Computed values

| crystal | symmetry | system | method | remark | result |
|---|---|---|---|---|---|
| CaAl<sub>2</sub>PbSi | P3m1 | - | MACE-MPA-0 (machine-learned potential) | - | mean atomic volume 24.3 A^3/atom |
| Cd2Hg2Zn2Se3S3 | Pc | 2 + 2 superlattice | Stillinger-Weber (force field) | - | G<sub>H</sub> 29.21 GPa; VRH Young's modulus 76.26 GPa |
| Bi2SeTe2 | - | sheet, two layers, parallel, Te over Se | LDA | doubtful | ionisation energy 5.76 eV |
| CoNiSSe | P3m1 | 1/1 superlattice | r2SCAN | - | ΔH<sub>f</sub> -0.26 eV per atom |
| ordered In<sub>0.5</sub>Ga<sub>0.5</sub>P<sub>0.5</sub>As<sub>0.5</sub> | P-4m2 | 2/2 superlattice | r²SCAN+rVV10 | - | calculated energy band gap 0.90 eV |
| HfZrTi2N4 | Cm | 1 + 1 superlattice | r2SCAN | - | calculated energy band gap 0.00 eV |
| Sb2SeTe2 | - | sheet, two layers, parallel, Se over Te | PBE+D3(BJ) | - | cell length a 4.156 angstrom; mean nearest-neighbour distance 2.947 angstrom; geometric thickness (center to center of the outermost atoms) 18.14 angstrom; interlayer separation d (center to center) 10.85 angstrom |
| Hf<sub>4</sub>CN<sub>3</sub> | C2/m | - | PBEsol | - | mean atomic volume 11.6 A^3/atom |
| InAlAs2 | P3m1 | - | PBEsol | - | calculated energy band gap 0.53 eV |
| VTe2 | - | sheet, two layers, turned 180°, Te over V | rev-vdW-DF2 | - | calculated energy band gap 0.00 eV |
| Sn<sub>2</sub>Si<sub>2</sub>CGe<sub>3</sub> | Pmm2 | - | PBEsol | - | DOS within ~0.4 eV of E<sub>F</sub> 0.149 states/eV per atom |
| NbWSeSTe2 | P3m1 | 2 + 2 superlattice | PBE | - | calculated energy band gap 0.00 eV |